Cu$_2$MnSiSe$_4$ [I$\bar{4}$2m] | DFT-r2SCAN | shortest Si–Se distance 2.30 Å | shortest Cu–Se distance 2.41 Å | shortest Mn–Se distance 2.55 Å